First-principles data

At the DFT-r2SCAN level, substitutional Si on W sites at the (103)[010] symmetric tilt grain boundary of C11b-WSi2 (tungsten site, 2.0 Å from the GB plane, single antisite in a boundary cell of 1.00 nm²) (remark: not checked against measurements) shows an E_seg vs. substitutional solute in bulk WSi2 (E_seg < 0: segregation favored) of -1.56 eV.